First-principles data

The (010) surface of Cs2HfCl4Br2 in C2/m (14.7 Å film) was studied in HSE06 hybrid DFT, where its EA equals 2.52 eV. Within vdW-DF3-opt2, Ca2TeCl2 (11-20) in P-3m1 (9.0 Å slab) is found to have an EA of 2.54 eV. CsCl2 (010) in C2/m (7.1 Å slab) was studied in HSE03, where its EA equals 3.65 eV. Within HSE06 hybrid DFT, ordered AlP0.4Sb0.6 (100) in I-4m2 (8.3 Å slab) is found to have an EA of 3.99 eV. The (100) surface of MgPb4Se5 in C2/m (12.2 Å film) was studied in HSE06 hybrid DFT, where its EA equals 3.18 eV. Within AM05, ordered Cd0.25Zn0.75O (100) in I-42m (11.7 Å slab) is found to have an EA of 5.76 eV. A (100) slab of BiCdBaF (around 9 Å in thickness, indices relative to the ordered structure's axes, outermost Bi exchanged for Sb) was studied in r2SCAN meta-GGA, where its EA equals 2.08 eV. Within rVV10, a 2D sheet of ReMoTaSe6 in Cm (3-layer) (remark: doubtful) is found to have an EA of 4.35 eV. Ge5Si (110) in C2/m (film thickness: 7.6 Å, termination: H) was studied in HSE06 hybrid DFT, where its EA equals 2.76 eV. The (100) surface of Ag2GeSSe2 in Cmc21 (18.2 Å film) was studied in HSE06 hybrid DFT, where its EA equals 4.43 eV. Within DFT-LDA, Pb2SO4F2 (001) in C2/c (4.1 Å slab) is found to have an EA of 2.01 eV. perovskite calcium metaplumbate (100) (5.9 Å slab) was studied in MS-B86bl, where its EA equals 4.17 eV. Within HSE06 hybrid DFT, IrSbS (010) in Pca21 (12.0 Å slab) is found to have an EA of 4.41 eV. Within r²SCAN+rVV10, a 2D sheet of mercuric selenide (HgSe) is found to have an EA of 4.04 eV. WSi3C4 (010) in Cm (6.2 Å slab) was studied in r2SCAN meta-GGA, where its EA equals 4.52 eV. Within r²SCAN+D3(BJ), a 2D sheet of Ga5InTe3Se3 in Cm (layer count 1) (remark: doubtful) is found to have an EA of 3.48 eV. Within r2SCAN meta-GGA, SnAg2RaS4 (010) in I222 (10.8 Å slab) is found to have an EA of 3.91 eV. A (001) slab of calcium metagermanate (CaGeO3) in C2/c (10.7 Å slab) was studied in DFT-LDA, where its EA equals 3.16 eV. ordered Ba0.5Ca0.5O (010) in Pnma (9.2 Å slab) was studied in HSEsol, where its EA equals 0.83 eV. Within HISS, Na6AsBi (11-20) in P-6m2 (10.5 Å slab) is found to have an EA of 2.84 eV. Within r2SCAN meta-GGA, the (100) surface of Cd2HgS2Te in I-4m2 (6.5 Å film) is found to have an EA of 4.28 eV. Within HSE12s, ZrSrPI (11-20) in R3m (8.1 Å slab) (remark: doubtful: this k-mesh is coarse for a metal) is found to have an EA of 2.12 eV. AgYSrSe3 (100) in P21/m (8.0 Å slab) was studied in r2SCAN meta-GGA, where its EA equals 4.08 eV. thortveitite-type cobalt(II) pyrophosphate (110) (10.0 Å slab) was studied in r²SCAN+rVV10, where its EA equals 4.78 eV. Within DFT-LDA, a 2D sheet of Bi2S2Se is found to have an EA of 5.59 eV. BaGeAs2 (110) in I-42d (13.2 Å slab) was studied in r²SCAN+D3(BJ)-ATM, where its EA equals 3.11 eV. Within rev-vdW-DF2, a sheet of WMoS3Se in Pm (1 layer) (remark: doubtful) is found to have an EA of 4.31 eV. Within r2SCAN meta-GGA, the (100) surface of Ag2CuPS4 in I-4 (5.5 Å film) is found to have an EA of 3.53 eV. Within r2SCAN meta-GGA, PdRbCsSe2 (010) in Imm2 (15.2 Å slab) is found to have an EA of 3.36 eV. Within DFT (PBEsol), ThLa2CaN4 (100) in I4/mmm (5.1 Å slab) is found to have an EA of 1.52 eV. A 2D sheet of ordered MoS1.2Se0.8 in Cm (layer count 1) was studied in r²SCAN+D3(BJ), where its EA equals 4.18 eV. Within DFT (PBEsol), the (11-20) surface of Na2SrO2 in P-3m1 (5.6 Å film) is found to have an EA of 1.97 eV.